DFT results

Q: What does r2SCAN meta-GGA give for a Sr dopant on a K site (SrK) (6-fold site) in K4PtP2 (No. 166) (1 in 16)?
A: The ΔE_sub is -1.3 eV.

Task: estimate the LAK result for a Sn dopant on a Ge site (SnGe) in HfGe2SiO8 (No. 12) (1 in 4) (remark: doubtful: it includes the strain energy of another functional's geometry).
Answer: ΔE_sub 0.1 eV

Task: estimate the MACE-MPA-0 (machine-learned potential) result for Au substituting for Si in Heusler MnCo2Si (Fm-3m) (1 in 8).
Answer: ΔE_sub 2.6 eV

Q: What does DFT (PBEsol) give for C substituting for N in Ba3Si6N2O12 (P-3) (1 in 4) (remark: doubtful: two programs disagree under PBEsol)?
A: The ΔE_sub is 4.3 eV.

Task: estimate the rVV10 result for Br substituting for S (site 1 of 2) in 4Hb-TaS2 (P63/mmc) (1 in 24).
Answer: ΔE_sub 0.2 eV

Q: What does DFT (PBEsol) give for K substituting for Na (4-fold site) in Na10SrSn12 (I-43m) (1 in 20)?
A: The ΔE_sub is -0.1 eV.

Q: What does PET-MAD-S 1.6 (machine-learned potential) give for an As dopant on a Ge site (AsGe) in Y4SiGeS2 (No. 119) (1 in 4)?
A: The ΔE_sub is -1.7 eV.

Task: estimate the SCAN+rVV10 result for a Ge dopant on a Bi site (GeBi) (site 1 of 2) in dibismuth tetroxide (No. 52) (1 in 16) (remark: doubtful: it includes the strain energy of another functional's geometry).
Answer: ΔE_sub 0.4 eV